When Ag substituting for Ru in TiRu2Al [P4/mmm] (12.5% Ag) is calculated with DFT (PBEsol), the a-axis length is 3.041 Å, the c is 6.013 Å, the doped-site bond distance d_avg, averaged over the 8 nearest neighbours is 2.698 Å and the ΔV/V (per-atom volumes) is 1.730 %.
We ran DFT (PBE) on In on the Si site (site 3 of 4) in Ti2ZrHfSi4 [Pm] (6.25% In substitution) and found that its a-axis length is 5.199 Å, its b is 3.751 Å, its c is 6.786 Å, its doped-site bond distance d_avg, averaged over the 9 nearest neighbours is 2.779 Å and its ΔV/V (per-atom volumes) is 2.134 %.